With B1WC, we obtain for monoclinic K2ThSnSe2S2 in P2/m (remark: doubtful: it includes the strain energy of another functional's geometry) an energy of mixing from K2ThSnSe4 and K2ThSnS4 in the P2/m structure of 21.58 meV/atom.